Simulation summary

Task: estimate the r2SCAN+rVV10 result for NiAg7 in C2/m.
Answer: formation energy from the elements 0.10 eV/atom

Q: What does HSE12s give for NiPt2Fe3 in C2/m (under 6 GPa pressure)?
A: The net spin moment is 1.91 μ_B/atom.

Task: estimate the HSE12s result for Ba2FePbO6 in Fm-3m (at 12 GPa) (remark: not the ground state).
Answer: net spin moment 0.40 μ_B/atom

Q: What does HISS give for Mo2Hf2C3 in R-3m?
A: The density of states within about 0.2 eV of the Fermi energy is 0.458 states/eV per atom.

Q: What does PET-OMat-S (machine-learned potential) give for La in I4/mmm (remark: doubtful: the cell is unstable against strain in DFT)?
A: The elastic stiffness coefficient c11 is 6.51 GPa, the elastic stiffness coefficient c12 is 58.94 GPa, the elastic stiffness coefficient c13 is 10.67 GPa, the elastic stiffness coefficient c33 is 42.48 GPa and the elastic stiffness coefficient c44 is 14.93 GPa.

Q: What does DFT-PBEsol give for ZrVCN in R3m (remark: without LO-TO splitting)?
A: The maximum zone-center phonon frequency (no LO-TO splitting) is 662 cm-1.

Q: What does PBEsol+DMFT give for C12H36Br2P4Tc in I-42m (at 2 GPa) (remark: doubtful: the differences between the cells may be largely numerical noise or rounding)?
A: The computed band gap is 0.80 eV.

Q: What does GW (G0W0@PBE) give for a sheet of SnInSbTe4?
A: The computed Eg^dir is 1.026 eV.

Q: What does HSEsol give for Ti3SiB in Cmcm (under 4 GPa pressure)?
A: The computed band gap is 0.00 eV.

Task: estimate the BEEF-vdW result for Cu2GeSSe2 in Cmc21.
Answer: absorption edge at α = 10 μm⁻¹ 0.806 eV, reflectivity at 589 nm 29.06 %, 589 nm refractive index 2.506, imaginary refractive index (589 nm) 1.356, 193 nm refractive index 2.267 and imaginary refractive index (193 nm) 1.916

Q: What does r2SCAN+D3(BJ) give for C5H10CdN4O4S2 in P212121 (under 6 GPa pressure)?
A: The lowest optical phonon frequency at Γ (imaginary shown as negative) is 38.25 cm-1.

Task: estimate the r2SCAN+rVV10 result for TiHf3O8 in Pmmm (under 4.5 GPa pressure).
Answer: computed band gap 2.08 eV